monoclinic NaAu3Zr2O6 [No. 12] / DFT (r2SCAN) / heat of formation -2.1 eV per atom
hexagonal MgGa2N2 [No. 194] / DFT (r2SCAN) / magnetization M 0.0 Bohr magnetons per atom